Calculated properties

Compound, Space group, Method, Remark, Mixing energy relative to Ba2Sb2O7 and Ba2As2O7 in the Imma structure [meV atom⁻¹]
Ba4Sb3AsO14, C2/m, AM05, doubtful: it includes the strain energy of another functional's geometry, -7.174
Ba2SbAsO7, Imma, r2SCAN, doubtful: the cell and its end members may not have kept one structure, -30.19